Computed values

Calculations on Si2H6 adsorbed on Ru/Si-terminated CsCl-type RuSi(110) precovered with 2.1 tmm per nm² (0.97 nm² cell, tmm: trimethylenemethane) with rev-vdW-DF2 (remark: an adsorbate has partly split; it may split as it lands) yield a shortest bond from adsorbate Si to surface Ru of 2.38 Å, a shortest bond from adsorbate H to surface Ru of 1.69 Å, a longest Si-H bond length within the adsorbate of 1.80 Å and a Si-Si bond length within the adsorbate of 2.88 Å.